First-principles data

* Sb4S3SeTe2, two-dimensional crystal: HSEsol (remark: doubtful) ionization energy 5.5 eV
* Al3InO6 (No. 146), zinc-on-indium substitution, 1 in 4: PBEsol net spin magnetisation per cell 0.999 Bohr magnetons, largest single-site spin moment (m_max) 0.079 Bohr magnetons
* B27 TiSi, (001) slab, 7.5 Å film: WC calculated band gap E_g 0.0 eV [experimental value: bulk TiSi (Pnma): band gap = 0 eV (metallic, no gap)]
* GeTiN2O (P21): SevenNet-0 (machine-learned potential) V/N 16 A^3/atom
* C49 TiSi2, (001) slab, 7.1 Å film: rVV10 (remark: doubtful: it includes the strain energy of another functional's geometry) surface energy per unit area 1.7 J m-2
* Ge5HfN8 (No. 82), antimony-on-germanium substitution (site 2 of 2), 1 in 10: SCAN (remark: doubtful: it includes the strain energy of another functional's geometry) energy of substitution 2.5 eV
* Bi4V4O15Cl (P1): PBE0 calculated HOMO-LUMO energy gap ΔE_HL 3.305 eV, largest single-site spin moment (m_max) 0.708 Bohr magnetons
* Te11Se (No. 5): PBEsol ΔE_f 0.0 eV atom⁻¹
* HfMoN2 (P-6m2), V substituting for Mo, 25% V: PBE DOS near E_F (about ±0.4 eV) 0.538 states/eV per atom
* MnFeGa2F10 (C2/m): HSE06 net spin moment 0.6 μB per atom
* Ir2Co3 (Immm), (001) surface, 12.9 Å film: CHGNet 0.3.0 (machine-learned potential) surface energy per unit area 2.2 J m-2
* NaCl, (001) slab, 8.4 Å film: r2SCAN mean NN distance 2.768 Å, vertical distance between the film's topmost and bottommost nuclei 5.663 Å